{"formula": "tetragonal Mn4SiSb2", "sg": "I4/mcm", "xc": "r²SCAN", "DOS at the Fermi level [per eV per atom]": 0.49}